DFT results

Compound, Space group, Case, Functional, Remark, Result
ZrSb2 (zirconium diantimonide), Pnnm, "(010) face, top layer Sb, then Sb and Zr", DFT-r2SCAN, -, workfunction 4.8 eV
AsMgPSi, Cc, "one magnesium and one silicon atom with their lattice sites swapped, charge: 0", DFT-r2SCAN, -, ΔE for site exchange of a nearby atom pair 1.91 eV
ZnGa2Se4 (zinc gallium selenide), P-42m, Si_Ga center, DD-RSH-CAM, -, (0/+) defect level above the top of the valence band 2.58 eV; (0/+) defect level below the bottom of the conduction band 0.02 eV
YRh2B2C, I4/mmm, "neutral Y vacancy, Y-rich", DFT-r2SCAN, -, unrelaxed E_form 6.12 eV; net magnetic moment change Δμ 0.0 Bohr magnetons
In2TeSe, P-6m2, "(0001) surface, ending in Te over In and, on the other side, ending in Se over In", r2SCAN+rVV10, -, γ_avg 0.13 J m⁻²; E_cleav 15.8 meV Å⁻²; directionally averaged mean tensile surface stress f 0.1 N/m
NaNdO8S2, P-1, "one sodium and one neodymium atom with their lattice sites swapped, charge: 0", DFT-r2SCAN, -, ΔE for site exchange of a nearby atom pair 1.26 eV
4H-silicon carbide, -, Cl_C-Va_C complex, DFT-r2SCAN, Cl_C–v_C(+5) may not be converged; Cl_C–v_C(+4) may not be converged, (4+/5+) defect level above the top of the valence band -0.39 eV
Br6CaCe2, C2/m, -, r2SCAN+rVV10, -, minimum calcium–bromine bond distance d_min 2.88 Å; minimum cerium–bromine bond distance d_min 3.02 Å
Ba2Cu3O5, Cmmm, -, DFT-r2SCAN, -, minimum copper–oxygen bond distance d_min 1.88 Å; minimum barium–oxygen bond distance d_min 2.77 Å
CeGa6Ni, P4/mmm, "(001) face, top layer half a plane of Ce, then Ga", DFT-r2SCAN, -, γ_surf 1.1 J m⁻²
baddeleyite (zirconium dioxide), -, Al_Zr-Mg_Zr complex, PBE0, the host may rearrange around Al_Zr–Mg_Zr(-1), (3-/-) defect level above the top of the valence band 2.36 eV
P3Tc, Pnma, "(201) face, top layer P, then P, P and P", DFT-r2SCAN, -, change in distance of the outermost P atoms from the slab midplane on relaxation -0.47 Å